First-principles data

Compound, Space group, Case, Theory, Result, observed
Sc2ZrO5, Cmc21, -, r²SCAN, formation energy -3.80 eV atom⁻¹, -
β-ZnP2, -, -, r²SCAN, formation energy -0.33 eV atom⁻¹, "ZnP2 (phase not stated): formation enthalpy = -24.3 kcal/mol, or -0.351 eV/atom (298 K)"
Cu8Si, #139, point defect Ni_i, r²SCAN, excess volume of the cell with one added Ni atom over the pristine cell 19.2 Å³; ΔM_tot of the cell on adding one Ni atom 0.00 μB, -
MgZr6Pb, #187, -, r²SCAN, average volume per atom 22.8 A^3/atom, -
Hf3V3N, Fd-3m, no spin, r2SCAN+rVV10, density 10.93 g/cm^3; cohesive energy per atom 6.28 eV atom⁻¹; Fermi-level density of states 1.005 per eV per atom, -
Tb11Ni4In9, #65, "(1 0 0) facet, no spin", r²SCAN, work function 2.96 eV, -
V6MnGa, #200, (2 0 1) facet, r²SCAN, surface energy per unit area 2.71 J/m², -
SrSnO2, Pmmn, -, G0W0 from r2SCAN (with r2SCAN's spin-orbit coupling added), theoretical smallest direct gap from G0W0 with spin-orbit coupling 2.46 eV; theoretical energy of the minimum direct gap above E_g in G₀W₀ with SO coupling 0.07 eV, -
TmNiSb, #216, -, r²SCAN, shear modulus G 68 GPa; E 167 GPa, -
Sc2CS, #166, (10-14) facet, r²SCAN, surface energy per unit area 0.97 J/m², -
La2Pd4Al3, Cmce, (041) surface, GGA-PBEsol, surface energy per unit area 1.28 J/m², -
Pt8H, #216, no spin, r²SCAN, average volume per atom 14.1 A^3/atom, -